Computed values

Crystal & Space group & Theory & Axial strain ε$_a$ (%) at a volume strain of 1% & Percent expansion of the c axis for 1% volume expansion \\
\hline
CuGa3As2Se2 & P-4m2 & r²SCAN & 0.33 & 0.34 \\